Computed values

reactant adduct in the vapor-phase protolysis step WOF$_{4}$ + CH$_{3}$SH → WO(CH$_{3}$S)F$_{3}$ + HF, total electron spin 0 | ωB97X-D3(BJ) | d(W–F) for the bond broken by the reaction: 1.86 Å | bond order (Mayer) of the W–F bond broken on going from reactants to products: 0.98 | d(H–S) for the bond broken by the reaction: 1.34 Å | bond order (Mayer) of the H–S bond broken on going from reactants to products: 0.95 | r_W–S (bond formed during the reaction): 2.81 Å | MBO(W–S) for the bond formed during the reaction: 0.35
gas-phase ligand-exchange TS for WHF$_{5}$ + SiH$_{4}$ → WH$_{2}$F$_{4}$ + SiH$_{3}$F, singlet-state reaction | ωB97X-D3(BJ) | length of the W-F bond being cleaved: 2.06 Å | W–F Mayer BO (bond being broken): 0.48 | length of the Si-H bond being cleaved: 1.72 Å | Si–H Mayer BO (bond being broken): 0.38 | r_W–H (forming bond): 1.78 Å | MBO of the forming W–H bond: 0.52